First-principles data

DFT (r2SCAN) gives Y5NbRu6 (Immm) a shear modulus of 58.5 GPa, a Young's modulus of 153 GPa, a Poisson ratio of 0.31, a density of 8.40 g/cm³, a hydrostatic bulk modulus of 134 GPa and a universal anisotropy index of 0.43.

r2SCAN+rVV10 predicts that Tl3U3VSe8 (R-3m) has a states at Fermi level with spin-orbit coupling of 0.27 per eV per atom.

r2SCAN+rVV10 predicts that Cs2Ce2HfSe6 (C2/m) has a mean Bader basin volume (Cs) of 38.8 Å³, a mean Bader basin volume (Ce) of 21.4 Å³, a mean Bader basin volume (Hf) of 13.6 Å³ and a mean Bader basin volume (Se) of 38.4 Å³.

DFT (r2SCAN) predicts that triclinic Tl₂PbCuF₆ (P-1) has a volume of 17.2 Å³/atom.

DFT (r2SCAN) predicts that rhombohedral NaBa₃PaO₆ (R-3c) has a mean Bader charge (Na) of 0.86 e, a mean Bader charge (Ba) of 1.55 e, a mean Bader charge (Pa) of 2.80 e and a mean Bader charge (O) of -1.38 e.

DFT (r2SCAN) gives Ni15PdGe4 (P4/mmm) a resistivity times mean free path along worst axis of 54.9 ×10⁻¹⁶ Ω m² and a spin polarisation of current of 28 %.

DFT (r2SCAN) gives monoclinic V₂W₃Al (C2/m) an electrons per atom (filled shells, V 3d) of 3.9, a band centre from the Fermi level (filled shells, V 3d) of -1.41 eV, an electrons per atom (filled shells, W 5d) of 5.0, a band centre from the Fermi level (filled shells, W 5d) of -2.64 eV, an electrons per atom (filled shells, Al 3p) of 2.5 and a band centre from the Fermi level (filled shells, Al 3p) of -3.19 eV.

DFT (r2SCAN) gives monoclinic Li₃ScBr₄Cl₂ (C2) an electron mass (at 9° from [101]) of 3.6 m_e, an electron mass (along b) of 4.5 m_e and an electron mass (at 9° from [10−1]) of 9.8 m_e.

DFT (r2SCAN) predicts that tetragonal Pd₇AuTe₂ (I4/mmm) has a bulk modulus of 136 GPa.

DFT (r2SCAN) gives monoclinic Ag₃TiF₉ (Cc) an electrons per atom (filled shells, Ag 4d) of 9.5, a band centre from the valence band top (filled shells, Ag 4d) of -2.08 eV, an electrons per atom (filled shells, Ti 3d) of 1.7, a band centre from the valence band top (filled shells, Ti 3d) of -5.15 eV, an electrons per atom (filled shells, F 2p) of 5.6 and a band centre from the valence band top (filled shells, F 2p) of -3.92 eV.

DFT (r2SCAN) gives rhombohedral La₂Pd₆Ge (R-3m) an interband ε2 (0.5 eV) of 65, an interband ε2 (0.75 eV) of 26, an interband ε2 (1 eV) of 21, an interband ε2 (1.25 eV) of 15, an interband ε2 (1.5 eV) of 14 and an interband ε2 (2 eV) of 17.

DFT (r2SCAN) predicts that SrAg2V4O12 (P4/nbm) has a bulk modulus of 60 GPa.